With r2SCAN ΔSCF on r2SCAN+rVV10 geometries, we obtain for a surface Ti atom (bonded to 5 N, and to Cl of the adsorbate; 0.1 Å below the adsorbate-free surface's top heavy atom) beside the adsorbed product of the step AlMe2Cl → AlMeCl* + Me* on bare TiN(100) (coverage 0.86 per nm²) (remark: its lab check passed, but had no case like this; the program warned about the relaxation's electronic state; the product may have lower forms) a core-level Ti 2p3/2 binding-energy shift (relative to the substrate's own line) of 0.14 eV, an initial-state part of the Ti 2p3/2 shift (relative to the substrate's own line) of 0.26 eV and a final-state (screening) part of the Ti 2p3/2 shift (relative to the substrate's own line) of -0.12 eV.

Calculations on a surface Ti atom (bonded to 6 O, and to O of the adsorbate; 1.4 Å below the adsorbate-free surface's top heavy atom) beside adsorbed atomic O on pristine (101) facet of anatase TiO2 (surface coverage 0.86 nm⁻²) with r2SCAN ΔSCF on r2SCAN+rVV10 geometries (remark: less sure for a transition metal in a compound) yield a core-level Ti 2p3/2 binding-energy shift (relative to the substrate's own line) of 0.19 eV, an initial-state part of the Ti 2p3/2 shift (relative to the substrate's own line) of 0.14 eV and a final-state (screening) part of the Ti 2p3/2 shift (relative to the substrate's own line) of 0.05 eV.